[DFT (r2SCAN)] MgPb2SnTe4 (P2/m): lattice parameter a = 7.757 Å, b-axis lattice constant = 4.490 Å, cell length c = 7.817 Å, density = 6.901 g/cc, nearest-neighbor distance averaged over all atoms = 3.116 Å, lattice angle β of the conventional cell = 109.3 deg
[DFT-PBEsol] CaFe2O3 (Immm, #71): lattice parameter a = 3.099 Å, b-axis lattice constant = 4.500 Å, cell length c = 9.216 Å, density = 5.162 g/cc, nearest-neighbor distance averaged over all atoms = 2.127 Å, average bond length from Ca to its 6 closest atoms = 2.271 Å
[r2SCAN+D3(BJ)] alpha-PtO2 (P6_3mc, #186), (0001)-plane biaxial strain: +2%: lattice parameter a = 3.191 Å, cell length c = 8.112 Å, density = 10.54 g/cc, nearest-neighbor distance averaged over all atoms = 2.049 Å, minimum first-shell distance around Pt = 2.049 Å, distance from platinum to the furthest atom in its first coordination sphere = 2.050 Å; vs experiment: unstrained PtO2 (CdI2-type II, doubled c, P63mc): a = 3.1, c = 8.32 Å (X-ray powder diffraction); unstrained PtO2 (P-3m1): density = 10.2 g/cm³
[DFT-PBEsol] GaO (Immm, #71), (001)-plane biaxial strain: +3%: lattice parameter a = 3.376 Å, b-axis lattice constant = 4.094 Å, cell length c = 8.099 Å, density = 5.087 g/cc, nearest-neighbor distance averaged over all atoms = 1.960 Å, minimum first-shell distance around O = 1.960 Å
[DFT (r2SCAN)] La3In2Ga (P-3m1, #164), +0.75% [11-20] uniaxial strain: lattice parameter a = 5.501 Å, cell length c = 6.761 Å, density = 6.674 g/cc, nearest-neighbor distance averaged over all atoms = 3.337 Å, minimum first-shell distance around Ga = 3.329 Å, distance from gallium to the furthest atom in its first coordination sphere = 3.381 Å
[DFT-PBEsol] In3Al4P7 (R3m, #160), +1.2% [1-100] uniaxial strain: lattice parameter a = 4.021 Å, cell length c = 68.30 Å, density = 3.514 g/cc, nearest-neighbor distance averaged over all atoms = 2.400 Å, minimum first-shell distance around In = 2.497 Å, distance from indium to the furthest atom in its first coordination sphere = 2.546 Å
[DFT (r2SCAN)] MgSnTe2 (R-3m, #166), at 2 GPa: lattice parameter a = 4.305 Å, cell length c = 42.38 Å, density = 5.833 g/cc, nearest-neighbor distance averaged over all atoms = 3.022 Å, minimum first-shell distance around Te = 2.963 Å, distance from tellurium to the furthest atom in its first coordination sphere = 3.141 Å
[HSE06+D3] Ti3SO5 (P31m, #157): lattice parameter a = 5.248 Å, cell length c = 5.307 Å, density = 3.354 g/cc, nearest-neighbor distance averaged over all atoms = 2.001 Å
[DFT (r2SCAN)] KNa2POS3 (Cm, #8), at 1.5 GPa: lattice parameter a = 7.591 Å, b-axis lattice constant = 9.520 Å, cell length c = 5.674 Å, density = 2.283 g/cc, nearest-neighbor distance averaged over all atoms = 2.094 Å, minimum first-shell distance around P = 1.531 Å
[DFT-PBEsol] WMn2Pt (P4/mmm, #123), +1.6% [110] uniaxial strain: lattice parameter a = 3.830 Å, cell length c = 3.552 Å, density = 15.58 g/cc, nearest-neighbor distance averaged over all atoms = 2.612 Å, minimum first-shell distance around Mn = 2.612 Å, distance from manganese to the furthest atom in its first coordination sphere = 2.729 Å
[DFT (r2SCAN)] ordered Mg0.2Hg0.8Se0.8Te0.2 (I-4m2, #119), (001)-plane biaxial strain: +3.6%: lattice parameter a = 4.582 Å, cell length c = 28.90 Å, density = 6.953 g/cc, nearest-neighbor distance averaged over all atoms = 2.689 Å, minimum first-shell distance around Se = 2.609 Å, distance from selenium to the furthest atom in its first coordination sphere = 2.713 Å
[DFT (r2SCAN)] MgNi2Cu3 (P6/mmm, #191): lattice parameter a = 4.736 Å, cell length c = 4.014 Å, density = 7.078 g/cc, nearest-neighbor distance averaged over all atoms = 2.449 Å